r2SCAN meta-GGA gives Ce3NiPt2InSn2 (Amm2, No. 38) a DOS(EF) of 0.81 per eV per atom.